Simulation summary

crystal; symmetry; method; bulk modulus [GPa]
EuRu2As2; I4/mmm; r²SCAN; 80
ordered ZnTe0.8Se0.2; P3m1; r2SCAN+rVV10; 54
CuGeAsTe; I212121; r2SCAN+rVV10; 66
LaAuSn; P63mc; r2SCAN+rVV10; 79